Simulation summary

compound  symmetry  method  result
Cu₂GeLi  Fm3̄m  DFT-LDA  calculated energy gap 0.00 eV
Nb₂Ta  Fd3̄m  AM05  density of states within about 0.2 eV of the Fermi energy 0.722 states/eV per atom